Q: What does PBE give for GeSi3 (Pm, #6) (-4.5% biaxial strain in the (001) plane) (remark: doubtful)?
A: The energy relative to the unstrained cell is 57.47 meV/atom.

Q: What does PBEsol give for ZrTiSi4 (Amm2, #38) (+2% biaxial strain in the (001) plane)?
A: The volume is 15.5 Å³ per atom.

Q: What does PET-OMAD-S (machine-learned potential) give for In3GaP4 (I422, #97)?
A: The formation energy is 0.24 eV per atom.

Task: estimate the PBE+U result for NiTi2As2O10 (P2_1/c, #14).
Answer: volume 12.9 Å³ per atom

Q: What does PBE+SOC give for an isolated sheet of GeBi2S2Te2 (+0.5% biaxial strain in its plane) (remark: doubtful)?
A: The work function is 5.39 eV.

Task: estimate the PBE+D3(BJ) result for MgAlSe2I (P2/m).
Answer: calculated band gap 1.11 eV

Q: What does SCAN give for Hf3W3Si2C4 (P3m1, #156)?
A: The density of states within about 0.4 eV of the Fermi level is 0.426 states/eV per atom.

Q: What does PET-OMat-S (machine-learned potential) give for an isolated sheet of MoSeTe (+1.5% uniaxial strain in its plane, at right angles to a shortest lattice vector, other dimensions held) (remark: without LO-TO splitting)?
A: The highest zone-center phonon frequency is 313 cm⁻¹.